crystal  case  functional  remark  result
Si0.5Ge0.5(100)-(2×1), with one H on each dimer atom  etch step (*Ge)2(*SiH)GeH + NF2(g) → (*Ge)2(*SiH)Ge• + NHF2(g) (NF2• taking H), 1.22 nm² cell  HSE06-D3(BJ)//r2SCAN+rVV10 with a CCSD(T) cluster correction  not checked against measurements; one random arrangement of the alloy  adsorption energy before reaction (negative if bound) -0.11 eV; reaction energy (from the separated reactants to the separated products) -0.18 eV; reaction energy (from the separated reactants to the adsorbed products, before desorption) -0.36 eV; desorption energy of the gaseous product 0.18 eV
F-terminated Si(111) with one F per top-layer Si atom  etch step (*Si)3SiF + CF2(g) → (*Si)2SiF-CF2-*Si (CF2 inserting into the Si-Si back bond), cell area 1.15 nm²  r2SCAN+rVV10  not checked against measurements  adsorption energy before reaction (negative if bound) -0.24 eV; reaction energy (from the separated reactants to the product) -1.22 eV
clean InP(001) with the (2×4) mixed-dimer reconstruction  reaction Si2H6(g) → SiH3* + SiH3* (dissociative adsorption; SiH3 goes to the P atom and SiH3 to the In atom) at the two atoms of one dimer (bare In and bare P), surface supercell of 2.77 nm²  HSE06-D3(BJ)//r2SCAN+rVV10  not checked against measurements  adsorption energy before reaction (negative if bound) -0.46 eV; reaction energy (from the separated reactants to the product) -0.20 eV
clean Ta(110)  reaction Ru(dmbd)(CO)3 → Ru(dmbd)(CO)2* + CO* (dissociative adsorption; dmbd = 2,3-dimethylbutadiene), surface supercell of 1.23 nm²  RPBE//r2SCAN+rVV10  not checked against measurements  adsorption energy before reaction (negative if bound) -4.05 eV; reaction energy (from the separated reactants to the product) -4.44 eV
otherwise H-terminated Ge(001)-(2×1)  reaction AsH3(g) → AsH2* + H* (dissociative adsorption) at the two atoms of one dimer (bare Ge and bare Ge), surface supercell of 2.56 nm²  r2SCAN+rVV10  not checked against measurements  adsorption energy before reaction (negative if bound) -0.74 eV; reaction energy (from the separated reactants to the product) -1.92 eV
bare a-InGaZnO4 slab  etch step HCl(g) → Cl (on 2 Zn) + H (on 1 O) (HCl splitting its H-Cl bond, starting over Ga and O), cell area 1.16 nm²  RPBE//r2SCAN+rVV10  not checked against measurements; one patch of a glass that a learned potential made  adsorption energy before reaction (negative if bound) -0.04 eV; reaction energy (from the separated reactants to the product) -1.82 eV
clean Si(001)-2×1, with one Sb atom in the nearest like top site that isn't bonded to the site  reaction Si2H6(g) → Si2H5* + H* (dissociative adsorption) at the two atoms of one dimer (bare Si and bare Si), 2.36 nm² cell  r2SCAN+rVV10  not checked against measurements  adsorption energy before reaction (negative if bound) -0.59 eV; reaction energy (from the separated reactants to the product) -2.61 eV
α-cristobalite SiO2(101) with 4.9 NH2 per nm²  reaction N-H* + Si2Cl6 → N-Si(SiCl3)Cl2* + HCl (first ligand exchange; SiCl3 = trichlorosilyl), 1.63 nm² cell  HSE06-D3(BJ)//r2SCAN+rVV10  not checked against measurements; the surface is metastable, as it has a lower form  adsorption energy before reaction (negative if bound) -1.06 eV; reaction energy (from the separated reactants to the separated products) -0.39 eV; reaction energy (from the separated reactants to the separated products, at the best site found) -0.49 eV; reaction energy (from the separated reactants to the adsorbed products, before desorption) -0.92 eV; desorption energy of the gaseous product 0.53 eV
clean m-HfO2(-111)  etch step *Hf + *OH + HF(g) → *Hf-F + H2O(g) (HF turning OH into H2O; once the site has reacted with 1 HF), cell area 1.31 nm²  ωB97M-V//r2SCAN+rVV10  not checked against measurements  adsorption energy before reaction (negative if bound) -0.72 eV; reaction energy (from the separated reactants to the separated products) -0.35 eV; reaction energy (from the separated reactants to the adsorbed products, before desorption) -1.05 eV; desorption energy of the gaseous product 0.70 eV
bare C54-TiSi2(001)  etch step CF4(g) → CF3 (on 1 Si and 1 Ti) + F (on 1 Ti) (CF4 breaking its C-F bond), 1.57 nm² cell  RPBE//r2SCAN+rVV10  not checked against measurements; the surface is metastable, as it has a lower form  adsorption energy before reaction (negative if bound) 0.17 eV; reaction energy (from the separated reactants to the product) -1.81 eV
hydroxylated alpha-Al2O3 (0001) surface with 15.3 bridging OH groups per square nanometre  reaction OH* + EtSH → SEt* + H2O (surface group's replacement), surface supercell of 1.37 nm²  r2SCAN+rVV10  not checked against measurements  adsorption energy before reaction (negative if bound) -0.53 eV; reaction energy (from the separated reactants to the separated products, at the best site found) 1.22 eV
F/NH-terminated β-Si3N4(0001) (6.0 F/nm², 6.0 NH/nm²)  etch step (*N)2(*NH)SiF + CH3F(g) → (*N)2SiF2 + *NH(CH3) (CH3F breaking the Si-N back bond (to *NH)), in-plane cell area of 1.50 nm²  r2SCAN+rVV10  not checked against measurements  adsorption energy before reaction (negative if bound) -0.41 eV; reaction energy (from the separated reactants to the product) 1.95 eV
clean Si(001)-2×1  reaction Si2H6(g) → Si2H5* + H* (dissociative adsorption; Si2H5 goes to the Si atom and H to the As atom) at the two atoms of one dimer (bare Si and bare As), 2.36 nm² cell  rev-vdW-DF2//r2SCAN+rVV10  not checked against measurements  adsorption energy before reaction (negative if bound) -0.62 eV
bare TiO2 anatase (101)  etch step CF4(g) → CF3 (on 1 O) + F (on 1 Ti) (CF4 breaking its C-F bond), cell area 1.16 nm²  RPBE//r2SCAN+rVV10  not checked against measurements  adsorption energy before reaction (negative if bound) 0.18 eV; reaction energy (from the separated reactants to the product) -0.41 eV
hydroxylated beta-Ga2O3 (010) surface with 5.8 terminal and 5.8 bridging OH groups per square nanometre  reaction O-H* + TiCl4 → O-TiCl3* + HCl (first ligand exchange), surface supercell of 1.37 nm²  RPBE//r2SCAN+rVV10  not checked against measurements  adsorption energy before reaction (negative if bound) -0.20 eV; reaction energy (from the separated reactants to the separated products, at the best site found) 0.11 eV
bare WC(0001), ending in W  etch step CH3F(g) → CH2 (on 3 W) + F (on 1 W) + H (on 3 W) (CH3F breaking its C-F bond), 0.88 nm² cell  rev-vdW-DF2//r2SCAN+rVV10  not checked against measurements  adsorption energy before reaction (negative if bound) -0.35 eV; reaction energy (from the separated reactants to the product) -2.63 eV